DFT results

[r2SCAN meta-GGA] α-quartz SiO2 in P3221, Ge on Si's site next to interstitial O, charge -2 (remark: such values missed their lab check; the frozen core may make Si's shifts 10 to 20% too large): initial-state Si 2p binding-energy shift from the perfect crystal (one atom 1.2 Å from the defect's centre) = -2.74 eV, initial-state Si 2p binding-energy shift from the perfect crystal (one atom 2.6 Å from the defect's centre) = -2.16 eV, initial-state Si 2p binding-energy shift from the perfect crystal (one atom 3.3 Å from the defect's centre) = -1.85 eV
[r²SCAN with half a core hole] amorphous oxide of In and Ga in the atomic ratio 1:1, O atom (of those within 4 Å) whose 1s level changes most at an O vacancy (charge 0) (remark: such values missed their lab check; a learned potential made the glass; some sites may ionize in a larger cell; some sites aren't minima in HSE06; some sites include a lasting rearrangement of the glass): centroid of the O K-edge absorption (over 528 to 548 eV, with 1 eV broadening, calibrated to ZnO's measured peak, highest of 16 sites) = 539.52 eV, scatter (1σ) of the centroid of the O K-edge absorption (over 16 sites) = 0.45 eV, shift of the onset of the O K-edge absorption (relative to the same atom without the defect, mean over 16 sites) = -0.34 eV, shift of the onset of the O K-edge absorption (relative to the same atom without the defect, lowest of 16 sites) = -0.70 eV, shift of the onset of the O K-edge absorption (relative to the same atom without the defect, highest of 16 sites) = 0.10 eV, scatter (1σ) of the shift of the onset of the O K-edge absorption (over 16 sites) = 0.28 eV
[r2SCAN meta-GGA] a-InGaZnO4 at a low density of 4.75 g/cm³, O atom (bonded to 1 In and 2 Ga; 3.46 Å from the defect) at an O vacancy holding one H (charge -1; as H on metal; the missing O was bonded to 2 In and 1 Ga; nearest metals Ga at 1.7 Å, In at 2.6 Å, Ga at 3.2 Å, Zn at 3.3 Å and In at 3.5 Å) (remark: not checked against measurements; a learned potential made the glass; it may ionize in a larger cell; metals trap two of the electrons, and in HSE06 such forms are almost never as stable as charge +1; without the cell's charged background, about 0.2 eV higher per unit of positive charge; with the core hole its sign may differ): initial-state O 1s binding-energy shift (relative to its element's mean in the defect-free film) = -0.68 eV, initial-state O 1s binding-energy shift (relative to the same atom without the defect) = -0.75 eV
[r²SCAN+rVV10] Al3 cluster adsorbed on clean GaAs(110), most stable structure that is 3D or stands on the surface (remark: may include a change of the surface itself; an atom lies within the surface): shortest Al-Al distance within the cluster = 2.56 Å, shortest distance to a surface As atom = 2.43 Å, net Hirshfeld spin moment on the cluster = 0.4 μB, adhesion energy against the free cluster frozen in this shape (positive if bound) = 3.43 eV
[RPBE] H at the bcc Mo Σ3(110) twist grain boundary, solute concentration at the boundary of 1 atom/0.84 nm² (remark: the same calculation in r2SCAN missed its lab check): segregation energy from an interstitial site in bulk Mo (negative if bound) (most stable site) = -0.52 eV
[optB86b-vdW on r²SCAN geometries] Al1 N2 Ti1 in I41/amd, Cu at an interstitial site, atomically ordered alloy (remark: not checked against measurements): solution energy (against bulk Cu) = 7.58 eV
[HSE06 hybrid DFT] Ga1 Y1 Zn1 in P63/mmc, r²SCAN geometry: product ρλ of resistivity and mean free path (constant mean free path, along a) = 18.7 ×10⁻¹⁶ Ω m², product ρλ of resistivity and mean free path (constant mean free path, along c) = 29.6 ×10⁻¹⁶ Ω m², product ρλ of resistivity and mean free path (constant mean free path, from the conductivity's mean over directions) = 21.3 ×10⁻¹⁶ Ω m²
[r2SCAN meta-GGA] amorphous oxide of In and Ga in the atomic ratio 1:2, O atom (bonded to 2 In and 2 Ga; to 2 In and 1 Ga without the defect; 3.99 Å from the defect) at interstitial H (charge -1; as a hydroxyl; nearest metals Ga at 2.5 Å, In at 2.6 Å, Ga at 2.7 Å, In at 2.7 Å and In at 3.5 Å) (remark: such values missed their lab check; a learned potential made the glass; metals trap two of the electrons, and in HSE06 such forms are almost never as stable as charge +1; includes a lasting rearrangement of the glass): quadrupole coupling C_Q of ¹⁷O = 2.53 MHz, field-gradient asymmetry η = 0.22